Simulation summary

Ba2Mg4GaSn3 (P-4m2), neutral vacant Mg site (site 2 of 3), 30-atom cell, from the pure elements; r²SCAN+SOC (remark: doubtful: it includes the strain energy of another functional's geometry); formation energy: 2.05 eV
NaOsO3 (Pnma); vdW-DF-cx (remark: doubtful: it includes the strain energy of another functional's geometry); formation energy per atom: -1.42 eV per atom
RbK2LaBr6 (R3), substitutional Y on the La site, 1 in 4; SevenNet-l3i5+D3(BJ) (machine-learned potential); substitutional energy: 0.34 eV
YIn3 (C2/m), neutral vacant Y site (site 2 of 2), 36-atom cell; PBEsol; electronic DOS in a window of about ±0.4 eV centered on the Fermi energy: 0.446 states/eV per atom
Pb4Sn4Se3Te5 (Cm); PBEsol; formation energy per atom: -0.38 eV per atom
BaV2O6 (P2_1/c); PBEsol; theoretical band-gap energy: 2.22 eV
Pd6BiAs (C2/m); MACE-MPA-0 (machine-learned potential) (remark: doubtful: this method may have relaxed the cell to another structure than the given one); cell volume per atom: 16.9 Å³ per atom
HfZrAg (I4mm), (1 1 0) surface plane, 9.0 Å film; r²SCAN+SOC; electronic DOS in a window of about ±0.2 eV centered on the Fermi energy: 1.158 states/eV per atom
CsHSe (P2_1/m), (0 1 0) surface plane, 11.1 Å film; mBEEF; electron affinity (EA): 1.43 eV
Mg4Pt5Al (P4/mmm), (101) surface, 8.6 Å film; LDA (remark: doubtful: it includes the strain energy of another functional's geometry); γ_surf: 2.20 J m-2
RhTeBr (P2_1/m), ultrathin sheet, 4 layers; HSE06+D3; average nearest-neighbour interatomic distance: 2.549 Å; geometric thickness (center to center of the outermost atoms): 27.09 Å; mean interlayer distance: 7.386 Å
K2CoF6 (Fm-3m); rSCAN (remark: doubtful: it includes the strain energy of another functional's geometry); formation energy per atom: -2.47 eV per atom